Calculated properties

Ti$_2$TaFe$_3$ in P4/mmm / r²SCAN / interband ε2 (0.5 eV): 56 / interband ε2 (0.75 eV): 36 / interband ε2 (1 eV): 30 / interband ε2 (1.25 eV): 29 / interband ε2 (1.5 eV): 27 / interband ε2 (2 eV): 28
Sc$_2$Mg$_3$Al$_3$ in P-6m2 / r²SCAN / interband ε2 (0.5 eV): 37 / interband ε2 (0.75 eV): 39 / interband ε2 (1 eV): 38 / interband ε2 (1.25 eV): 35 / interband ε2 (1.5 eV): 36 / interband ε2 (2 eV): 24
La2IrInC in P4/mmm / r²SCAN / interband ε2 (3 eV): 8.6 / interband ε2 (5 eV): 6.0
Au$_2$GeTe in R-3m / r²SCAN / interband ε2 (0.5 eV): 95 / interband ε2 (0.75 eV): 57 / interband ε2 (1 eV): 42 / interband ε2 (1.25 eV): 39 / interband ε2 (1.5 eV): 31 / interband ε2 (2 eV): 17
SrPdSn$_2$ in Cmcm / r²SCAN / interband ε2 (0.5 eV): 35 / interband ε2 (0.75 eV): 27 / interband ε2 (1 eV): 17 / interband ε2 (1.25 eV): 14 / interband ε2 (1.5 eV): 11 / interband ε2 (2 eV): 12
Mg$_4$PdPt$_5$ in Pmmm / r²SCAN / interband ε2 (3 eV): 10 / interband ε2 (5 eV): 5.7
cobalt dioxide in Pbcn / r²SCAN+U / interband ε2 (3 eV): 6.9 / interband ε2 (5 eV): 9.9
TcPt$_3$ in I4/mmm / r²SCAN / interband ε2 (0.5 eV): 138 / interband ε2 (0.75 eV): 127 / interband ε2 (1 eV): 114 / interband ε2 (1.25 eV): 90 / interband ε2 (1.5 eV): 69 / interband ε2 (2 eV): 37
SrRh(BO$_3$)$_2$ in R-3 / r²SCAN / interband ε2 (3 eV): 4.0 / interband ε2 (5 eV): 4.2
NiPtSb$_4$ in P2/m / r²SCAN / interband ε2 (3 eV): 19 / interband ε2 (5 eV): 7.3
LaNi4Ga6 in P-6m2 / r²SCAN / interband ε2 (0.5 eV): 77 / interband ε2 (0.75 eV): 62 / interband ε2 (1 eV): 38 / interband ε2 (1.25 eV): 29 / interband ε2 (1.5 eV): 28 / interband ε2 (2 eV): 16
Nb12IrSn3 in Pmmm / r²SCAN / interband ε2 (3 eV): 17 / interband ε2 (5 eV): 10
Mo2RhPd in P4/mmm / r²SCAN / interband ε2 (3 eV): 23 / interband ε2 (5 eV): 9.0
Ca$_2$Cu$_3$Si in Cm / r²SCAN / interband ε2 (0.5 eV): 44 / interband ε2 (0.75 eV): 43 / interband ε2 (1 eV): 35 / interband ε2 (1.25 eV): 29 / interband ε2 (1.5 eV): 26 / interband ε2 (2 eV): 19
Pd$_4$In$_3$Al in P4/mmm / r²SCAN / interband ε2 (3 eV): 9.0 / interband ε2 (5 eV): 7.0
SrCaPd$_2$Ga$_2$ in P-3m1 / r²SCAN / interband ε2 (0.5 eV): 52 / interband ε2 (0.75 eV): 23 / interband ε2 (1 eV): 14 / interband ε2 (1.25 eV): 24 / interband ε2 (1.5 eV): 16 / interband ε2 (2 eV): 5.1
NiPtZnAl in F-43m / r²SCAN / interband ε2 (0.5 eV): 22 / interband ε2 (0.75 eV): 7.2 / interband ε2 (1 eV): 6.0 / interband ε2 (1.25 eV): 7.8 / interband ε2 (1.5 eV): 8.6 / interband ε2 (2 eV): 8.7
ZrMoCr$_4$ in F-43m / r²SCAN / interband ε2 (0.5 eV): 79 / interband ε2 (0.75 eV): 47 / interband ε2 (1 eV): 37 / interband ε2 (1.25 eV): 42 / interband ε2 (1.5 eV): 47 / interband ε2 (2 eV): 42
CuPdTe$_3$ in P2$_1$/m / r²SCAN+rVV10 / interband ε2 (3 eV): 6.6 / interband ε2 (5 eV): 6.7
BaIn$_4$Ga in Cmcm / r²SCAN / interband ε2 (3 eV): 12 / interband ε2 (5 eV): 3.0
CuAgIn in Pnma / r²SCAN / interband ε2 (0.5 eV): 52 / interband ε2 (0.75 eV): 42 / interband ε2 (1 eV): 35 / interband ε2 (1.25 eV): 30 / interband ε2 (1.5 eV): 30 / interband ε2 (2 eV): 22
MgZn in Cmcm / r²SCAN / interband ε2 (0.5 eV): 85 / interband ε2 (0.75 eV): 37 / interband ε2 (1 eV): 24 / interband ε2 (1.25 eV): 18 / interband ε2 (1.5 eV): 37 / interband ε2 (2 eV): 30
In$_5$Ga$_2$ in P4/mbm / r²SCAN / interband ε2 (3 eV): 3.8 / interband ε2 (5 eV): 1.0
Ta6Mo in R-3m / r²SCAN / interband ε2 (3 eV): 17 / interband ε2 (5 eV): 17